Calculated properties

Compound	Symmetry	System	Functional	Remark	Result
4H-SiC	P63mc	Al on Si's site next to a vacancy of Si, in the lowest form on its migration path	r2SCAN	a rival form or path lies close; the pair may not be bound; the supercell may bias an open shell's anisotropy; not checked against measurements	lowest principal value of the elastic dipole tensor for q = -1, E_F = E_VBM (positive = expansive) -21.5 eV; P_2 (principal elastic dipole components ordered P_1 ≤ P_2 ≤ P_3, positive = expansive), q = -1, E_F = E_VBM -6.9 eV; largest principal value of the elastic dipole tensor in charge state -1 with the Fermi level at the VBM (positive for lattice expansion) 6.1 eV
wurtzite AlN	P63mc	Mn on Al's site, in its lowest form at each charge	HSE06	not checked against measurements	lowest eigenvalue of the elastic dipole tensor in charge state 0 (positive for lattice expansion) -0.4 eV; intermediate eigenvalue of the elastic dipole tensor in charge state 0 (positive for lattice expansion) 6.2 eV; largest eigenvalue of the defect force-dipole tensor at charge 0 (positive when the defect expands the lattice) 6.2 eV